Computed values

triclinic Ta-Pd compound Ta4Pd [#2] was studied in EAM (force field), where its cell volume per atom equals 17.9 A^3/atom.

cubic Ti-Ag-Cu-Al compound TiAgCuAl [#216] was studied in PET-OMAD-S (machine-learned potential), where its cell volume per atom equals 14.7 A^3/atom.

monoclinic GaAlN2 (gallium aluminum nitride) [#8] was studied in PBEsol, where its cell volume per atom equals 10.9 A^3/atom.

Within PBEsol, SrInAlS4 [P4/nbm] is found to have a cell volume per atom of 24.6 A^3/atom.

Zr3TiB2 [Cm] was studied in SevenNet-l3i5 (machine-learned potential), where its cell volume per atom equals 16.1 A^3/atom.

BaSrTl4O4 [P2/m] was studied in LDA, where its cell volume per atom equals 20.3 A^3/atom.

Within PET-MAD-S 1.6 (machine-learned potential), orthorhombic Ba3CaSe4 (barium calcium selenide) [#65] is found to have a cell volume per atom of 33.9 A^3/atom.

B2 CaCd was studied in PET-OMat-S (machine-learned potential), where its cell volume per atom equals 28.6 A^3/atom.

monoclinic KLaHfZrO6 [#8] was studied in PBEsol, where its cell volume per atom equals 18.6 A^3/atom.

Within HSE06, cubic CsKLiAlH6 [#216] is found to have a cell volume per atom of 13.5 A^3/atom.

monoclinic CoSbTe [#14] was studied in r2SCAN, where its cell volume per atom equals 20.9 A^3/atom.

Within HSE06, orthorhombic Au-Ag-Bi-In compound Au3Ag2BiIn2 [#69] is found to have a cell volume per atom of 20.6 A^3/atom.

Within PBEsol, tetragonal Y-Au-Cu compound Y5AuCu4 [#123] is found to have a cell volume per atom of 20.6 A^3/atom.

Within r2SCAN, YIn2GaAl3N7 [Cm] is found to have a cell volume per atom of 12.9 A^3/atom.

triclinic Hf4Zr2S3 (hafnium zirconium sulfide) [#2] was studied in HSE06, where its cell volume per atom equals 19.5 A^3/atom.

tetragonal ZrTiNi2Ge2 (zirconium titanium nickel germanide) [#115] was studied in LDA, where its cell volume per atom equals 15.2 A^3/atom.